Simulation summary

At the DFT (PBE) level, Li2ScTaTe4 [P2/m] shows a mean distance between the tellurium site and the 6 closest atoms of 2.902 Å. According to DFT (r2SCAN), SnGe3Te4 [C2/m] has a mean distance between the tellurium site and the 6 closest atoms of 3.039 Å.